Simulation summary

Formula	Symmetry	Theory	Remark	Formation energy [eV/atom]	experiment
Y2CuO2	I4/mmm	DFT-LDA	-	-2.6	-
Rh2Sn3Ge	Fmm2	PET-OMat-S (machine-learned potential)	-	-0.4	-
Sr2ZrSnO6	C2/m	MACE-MPA-0 (machine-learned potential)	-	-2.9	-
Ca3In6Bi2Sb	C2/m	r²SCAN+SOC	-	-0.5	-
Ge3S4Te2	P3m1	rVV10	-	-0.2	-
InMgF3	Pm-3m	PET-MAD-S 1.6 (machine-learned potential)	-	-3.0	-
MnPtAg	I4mm	DFT-LDA	-	0.1	-
Al5N3P2	R-3m	r2SCAN meta-GGA	-	-0.7	-
YMn2Ge2	I4/mmm	HSE06 hybrid DFT	-	-0.6	-
Li2B	R-3m	DFT (PBEsol)	-	-0.1	-
Ba4Ga3Si5	P3m1	MS-B86bl	-	-0.4	-
ScAuAg2	I4/mmm	PET-OMat-S (machine-learned potential)	-	-0.4	-
Sn3Ge3S2Se2Te2	Cm	optB88-vdW	-	-0.4	-
ScHfIr2	I4/mmm	LAK	doubtful: it includes the strain energy of another functional's geometry	-1.1	-
Lu2YBiO6	R3	MACE-MPA-0+D3(BJ) (machine-learned potential)	-	-3.3	-
Ni9Ga2Ge	P-3m1	r²SCAN+rVV10	-	-0.3	-
NaAlS2	R-3m	mBEEF	-	-1.3	-
PTeS2	P1	HSE06+D3(BJ)	-	-0.1	-
MgIr2Sn2	P-3m1	SOGGA11	-	-0.5	-
InGaAlAs3	P63mc	DFT (PBEsol)	-	-0.3	-
Co4AlGa2Ge	Pmmm	PET-OMat-S (machine-learned potential)	-	-0.3	-
YZn2Ge	P4/mmm	r²SCAN+rVV10	doubtful: it includes the strain energy of another functional's geometry	-0.4	-
SrCa3Hg2Ge2	P-4m2	DFT (PBEsol)	-	-0.6	-
CdAl3N	Pm-3m	HSE06 hybrid DFT	-	0.2	-
Pd5Tl	Cmmm	DFT (PBEsol)	-	-0.1	-
KO	P63/mmc	r2SCAN meta-GGA	-	-1.1	K2O2 (Cmce): formation enthalpy -494.1 kJ/mol, or -1.28 eV/atom (298.15 K)
Zr6Ta3IrRh2	Cmmm	r2SCAN meta-GGA	-	-0.4	-
BaHOAt	C2/m	r²SCAN+D3(BJ)	-	-2.1	-
ordered NbAs0.25P0.75	Pmm2	LAK	doubtful: it includes the strain energy of another functional's geometry	-0.9	-
Tl3SeCl	C2/m	DFT-LDA	doubtful: it includes the strain energy of another functional's geometry	-0.5	-
Ba3Sr3AsP2Br3	Cm	r²SCAN+D3(BJ)-ATM	-	-1.9	-
Mg2BN2Cl	C2/c	MACE-MPA-0 (machine-learned potential)	-	-1.3	-